a film of Al(001) on MgAl2O4(001) (spinel type) was studied in r2SCAN+rVV10, where its equilibrium interface separation d_eq equals 2.19 Å.
a film of Ni(111) on HfSiO4(100) (zircon type) was studied in r2SCAN+rVV10, where its equilibrium interface separation d_eq equals 1.86 Å.
a film of TiAl(101) on MgF2(101) (rutile type) was studied in r2SCAN+rVV10, where its equilibrium interface separation d_eq equals 2.24 Å.
Within r2SCAN+rVV10, a film of TiAl(101) on LaAlO3(10−10) (rhombohedral perovskite type) is found to have an equilibrium interface separation d_eq of 1.34 Å.